At the r²SCAN level, MgTi₂Au intermetallic (P2₁) shows an average volume per atom of 17.7 Å^3/atom.